{"compound": "bare wurtzite ZnO(101̄0) surface", "system": "C atom (in C2H6N; bonded to 3 H and N; one of 4 alike) of the adsorbed product of the step Hf(NMe2)3* → Hf(NMe2)2* + NMe2* (earlier: Hf(NMe2)4 dissociates at its bond to NMe2), surface coverage 0.75 nm⁻²", "method": "r2SCAN ΔSCF on r2SCAN+rVV10 geometries", "remark": "not checked against measurements; bonds had lengthened beforehand, which the equation doesn't show; the product may have lower forms", "C 1s binding-energy shift relative to gas-phase Hf(NMe2)4 (C bonded to 3 H and N), averaged over 8 atoms of this kind [eV]": -0.28, "initial-state C 1s binding energy shift vs. C bonded to 3 H and N in gas-phase Hf(NMe2)4, mean of 8 such atoms [eV]": 1.01, "final-state (screening) contribution to the C 1s core-level shift relative to C bonded to 3 H and N in gaseous Hf(NMe2)4, a mean over 8 such atoms [eV]": -1.29}
{"compound": "4H-SiC", "system": "Al–Sc defect pair (Al_Si–Sc_Si), 4H crystal, complex on hexagonal (h) and cubic (k) silicon sites, Q = -1, electron spin 1/2, roughly Cs geometry", "method": "HSE", "sum of Al atomic spin populations [electrons]": 0.01, "sum of C atomic spin populations [electrons]": 0.86, "sum of Sc atomic spin populations [electrons]": 0.10, "sum of Si atomic spin populations [electrons]": 0.03}
{"compound": "amorphous In-Ga-Zn-O (In:Ga:Zn = 1:3:2)", "system": "Ga atom (bonded to 4 O; 3.27 Å from the defect) at an O vacancy (charge 0; the missing O was bonded to 3 Ga; nearest metals Ga at 1.6 Å, Ga at 2.5 Å, Zn at 2.6 Å, Ga at 2.6 Å and Ga at 3.3 Å)", "method": "HSE06 on r2SCAN geometries", "remark": "such values missed their lab check; a learned potential made the glass", "⁷¹Ga QCC (C_Q) [MHz]": -23.7}
{"compound": "the aqueous cleavage of the Si-C bond of Si(OH)3-CH3 (a cluster model of a low-k organosilicate) by HF", "system": "1 further explicit water, etchant at 1 mol/L, associative path", "method": "r2SCAN-D4/SMD//B3LYP-D4", "remark": "this method missed its lab check", "free energy of the pre-reaction complex with respect to the isolated reactants at 25 °C [kJ mol⁻¹]": 13.3, "ΔG of TS1 for Si-F bond formation at 25 °C with respect to the separate reactants [kJ mol⁻¹]": 163.0, "G_rel of the intermediate (adduct, 25 °C, separated reactants as reference) [kJ mol⁻¹]": 140.6, "free energy of the second transition state (Si–C bond breaking and hydrogen transfer) relative to the isolated reactants at 25 °C [kJ mol⁻¹]": 144.8, "Gibbs free energy change from the separated reactants to the product complex at 25 °C [kJ mol⁻¹]": -97.7}